AgNbF6 in P-31c by r2SCAN meta-GGA => shear modulus 4.7 GPa, Young's modulus 12.3 GPa, Poisson ratio 0.29, density 4.03 g/cm³, hydrostatic bulk modulus 9.1 GPa, universal anisotropy index 5.6
NiICl in #12 by r2SCAN+U+rVV10 => formation energy -0.63 eV per atom
Rh4Y2Ge3Sb in #115 by r2SCAN meta-GGA => field gradient Vzz (Y) 2.79 ×10²¹ V/m², field gradient's asymmetry (Y) 0.15, field gradient Vzz (Sb) -14.0 ×10²¹ V/m², field gradient's asymmetry (Sb) 0.00, quadrupole coupling size (Sb) 184 MHz, highest NQR line (Sb) 55.1 MHz
MoV4S8 in #194 by HSE06 hybrid DFT => calculated band gap 0.00 eV
Rb2ReO4 in C2/m by r2SCAN shifted to the HSE06 gap => refractive index at 589 nm (perpendicular to the ab plane) 1.77, refractive index at 589 nm (along b) 1.85, refractive index at 589 nm (along a) 1.87
LaPd4Cu in P-6m2 by r2SCAN meta-GGA => mean Bader charge (La) 1.69 e, mean Bader charge (Pd) -0.42 e, mean Bader charge (Cu) 0.00 e
Cr2Te2BrCl in #25 by r2SCAN+rVV10 => mean Bader basin volume (Cr) 11.5 Å³, mean Bader basin volume (Te) 33.2 Å³, mean Bader basin volume (Br) 33.9 Å³, mean Bader basin volume (Cl) 29.4 Å³
AgFr2Cl5 in #107 by r2SCAN with spin–orbit coupling => valence spin splitting 7 meV, valence spin splitting coefficient α 0.10 eV Å, conduction spin splitting 0.00 meV